First-principles data

amorphous HfO2 with 6.7 OH/nm², H2O adsorbed on a full inhibitor layer of butyl(dimethylamino)dimethylsilane (bound by SiMe2(nBu)(NMe2) + H* → SiC6H15* + C2H7N; 2.5 per nm²), supercell area of 1.19 nm² by transition-state theory on optB88-vdW//r²SCAN+rVV10 (remark: r2SCAN+rVV10 missed its lab check on layers' densities and losses; one patch of a glass that a learned potential made) => molecular desorption activation energy from the local Arrhenius slope at 250 °C 0.91 eV, 150 °C rate constant for desorption as the intact molecule, as log10(k/s⁻¹) 6.0, 250 °C rate constant for desorption as the intact molecule, as log10(k/s⁻¹) 8.0, 350 °C rate constant for desorption as the intact molecule, as log10(k/s⁻¹) 9.4, 450 °C rate constant for desorption as the intact molecule, as log10(k/s⁻¹) 10.4